Computed values

| Compound | Space group | System | Method | Remark | Result |
|---|---|---|---|---|---|
| rhombohedral CaTaN2(10-10) surface | R-3m | d_slab = 4.5 Å | r2SCAN+SOC | - | E_vac − E_F 3.00 eV |
| orthorhombic AgHg2AlS4 | Ama2 | - | PBE0 | - | calculated energy gap 1.96 eV |
| C15 ScIr2 | - | Hf_Sc defect, 1 of 8 replaced | GGA-PBEsol | doubtful: the average over energy may be far from the value at the Fermi level itself, and can even change the other way | DOS near E_F (about ±0.4 eV) 0.785 states/eV per atom |
| Ca4PdIn | C2/c | (100) surface, 8.5 Å film | vdW-DF2 | - | DOS near E_F (about ±0.2 eV) 0.801 states/eV per atom |
| Mg4PdZn2 | - | (0001)-oriented film, slab thickness of about 7 Å, indexed in the ordered cell, Mg atoms nearest the surface replaced with Li | HSE | - | E_vac − E_F 3.15 eV |
| hexagonal ordered ScAs0.5Sb0.5 | P63/mmc | As_Sb^{0} defect, pure-element reservoirs, 32-atom supercell | GGA-PBEsol | - | ΔE_f -0.57 eV |
| tetragonal BaY4In5(110) surface | P4/mmm | d_slab = 8.0 Å | GGA-PBEsol | - | DOS near E_F (about ±0.2 eV) 0.981 states/eV per atom |
| antiperovskite Ba3SnO | Pm-3m | Br substituting for O, 1 in 8 | r²SCAN | - | ΔE_sub 3.40 eV |
| Ca6Mg2N | Fm-3m | - | HSEsol | - | DOS near E_F (about ±0.2 eV) 0.673 states/eV per atom |
| tetragonal BaScSn(100) surface | P4/nmm | d_slab = 12.4 Å | EV93 | - | DOS near E_F (about ±0.2 eV) 1.329 states/eV per atom |
| tetragonal RuRhCo | I4mm | V_Rh^{0} defect, 27 atoms per supercell | r²SCAN | - | average outward displacement of the defect's nearest neighbors -0.017 angstrom; largest displacement magnitude among host-lattice atoms 0.036 angstrom |
| VNi2Zn | Cmmm | - | HSE | - | DOS near E_F (about ±0.4 eV) 0.435 states/eV per atom; G_H 89.47 GPa; Young's modulus E in the Hill approximation 231.6 GPa; Poisson's ratio (Voigt–Reuss–Hill average) 0.295; polycrystalline longitudinal elastic wave velocity v_l 6.065 km s⁻¹; polycrystalline shear wave velocity 3.273 km s⁻¹ |
| ZrTiAs2Te2 | Imm2 | - | SevenNet-l3i5 (machine-learned potential) | - | softest optical mode frequency at q = 0 (negative if unstable) 66.18 cm⁻¹ |
| monoclinic Si6Ge5Sn | Pm | Li_i^{0} defect, pure-element reservoirs, 24-atom supercell | optB88-vdW | doubtful: it includes the strain energy of another functional's geometry | ΔE_f 0.43 eV |
| monoclinic TaNi6Cu5 | P2/m | - | r²SCAN | - | volume per atom 11.4 A^3/atom |
| orthorhombic Sc2ZrO | Cmmm | Xe_i^{0} defect, 36 atoms per supercell | r²SCAN | - | largest displacement magnitude among host-lattice atoms 2.431 angstrom |